[r²SCAN] LaCuSn (P63/mmc) (remark: doubtful: the average over energy may be far from the value at the Fermi level itself, and can even change the other way): average DOS within approximately ±0.4 eV of the Fermi level = 0.338 states/eV per atom
[SCAN] ordered WSe1.5Te0.5 (P3m1, #156): calculated Eg = 0.90 eV
[LDA (VWN)] MoSTe, nanosheet: calculated minimum direct energy gap = 1.429 eV
[PBE0@PBE] SnSSe, nanosheet, bilayer, one layer rotated by 180°, Se directly above S: calculated Eg = 2.04 eV
[PET-OMAD-S+D3(BJ) (machine-learned potential)] Y2Te2Se, sheet, two layers, parallel, Te over Te: interlayer binding energy of the bilayer = 0.435 J m⁻²
[HSE] Sb2Te3, nanosheet, double layer, interlayer rotation 180°, Te–Te eclipsed across the interface: E_vac − E_CBM = 4.13 eV
[GGA-PBE] BaSrCa2N2Cl2 (R3m, #160), superlattice period 1 + 1: average high-frequency dielectric constant = 4.915, long-wavelength index of refraction (isotropic average) = 2.217
[r2SCAN+SOC] CsRbBr2 (P4/mmm), 1 + 1 superlattice: average volume per atom = 37.8 Å^3/atom
[GGA-PBE] CsRbSn2Br6 (P4/mmm, #123), superlattice period 1 + 1: me* = 0.13 m₀
[GGA-PBE] ZrSnSe4 (Cmmm) (remark: doubtful: it includes the strain energy of another functional's geometry): formation energy per atom = -0.66 eV/atom
[PET-OMat-S (machine-learned potential)] TaVCN (Pmm2, #25), superlattice period 2 + 2: average volume per atom = 10.1 Å^3/atom
[r2SCAN+rVV10] Nb2MoWS2Se6 (Pmm2, #25), superlattice period 1 + 1: Mo–neighbour distance averaged over the 6 closest atoms = 2.540 Å
[PBE+D3(BJ)] ordered InSe0.5S0.5, nanosheet, bilayer, 0° twist, S at the hollow site (remark: doubtful): E_vac − E_CBM = 4.51 eV
[HSE06@PBE] InGaSSe, nanosheet: E_vac − E_CBM = 4.25 eV
[PBE+D3(BJ)] HfSnCl8 (P2, #3), superlattice period 1 + 1 (remark: doubtful): me* = 3.05 m₀
[GGA-PBE] ordered Al0.5Ga0.5As (P3m1, #156), superlattice period 1 + 1: calculated Eg = 0.59 eV
[HSE] BiSbSe2Te, sheet, two layers, parallel, Se over Bi (remark: doubtful: the result may have an error that comes from the set-up or the analysis): ionization energy = 5.90 eV
[GGA-PBE] InGaAl2P4 (P-4m2), 1 + 1 superlattice: ρ_calc = 3.399 g cm⁻³, mean nearest-neighbor separation = 2.411 Å, unit cell dimension a = 3.968 Å, cell parameter along the c axis = 11.24 Å, Ga–neighbour distance averaged over the 4 closest atoms = 2.406 Å, In–neighbour distance averaged over the 4 closest atoms = 2.543 Å
[GW (G0W0@PBE)] In2AlGaP4 (P-4m2), 1 + 1 superlattice: calculated Eg = 2.06 eV; vs experimental value: Al0.25Ga0.25In0.5P (alloy, F-43m): band gap 2.25 eV (disordered alloy, at direct-indirect crossover composition)
[r²SCAN] KGeSb (P63mc): ρ_calc = 4.020 g cm⁻³, mean nearest-neighbor separation = 2.971 Å, unit cell dimension a = 4.156 Å, cell parameter along the c axis = 12.90 Å, Ge–neighbour distance averaged over the 3 closest atoms = 2.733 Å
[GGA-PBEsol] Ge4S2TeSe (Pm, #6), superlattice period 1 + 1: Te–neighbour distance averaged over the 6 closest atoms = 2.899 Å, Se–neighbour distance averaged over the 6 closest atoms = 2.833 Å
[PBE+D3] Zn2AsBr, nanosheet (remark: doubtful): E_vac − E_CBM = 3.78 eV
[LDA] GeSc2Se2Te2, sheet, two layers, turned 180°, Se over Se (remark: doubtful): vacuum work function = 5.25 eV
[HSE06@PBE] Ca2TeSe (P4/mmm), 1 + 1 superlattice: calculated Eg = 2.60 eV
[rev-vdW-DF2] SnSe2, nanosheet, parallel bilayer, Se-on-Se stacking: ionization energy = 6.10 eV
[PET-MAD-S 1.6+D3(BJ) (machine-learned potential)] SbGaSe2S, nanosheet: formation energy per atom = -0.36 eV/atom
[GGA-PBE] MoN (P63/mmc): average DOS within approximately ±0.4 eV of the Fermi level = 0.397 states/eV per atom
[GGA-PBE] TiMoSiGe (P-6m2), 4 + 4 superlattice: average volume per atom = 15.6 Å^3/atom
[LDA] Ti4P2IBr (P-6m2), 1 + 1 superlattice: calculated Eg = 0.00 eV
[PET-MAD-S 1.6 (machine-learned potential)] NbWAl10 (P312), 1 + 1 superlattice: Debye temperature from elastic wave velocities = 489.5 K
[PW91] AgAlSeS (P-4, #81), superlattice period 2 + 2: average volume per atom = 23.7 Å^3/atom
[MACE-MPA-0+D3(BJ) (machine-learned potential)] BiSbSeTe2, nanosheet: formation energy per atom = -0.16 eV/atom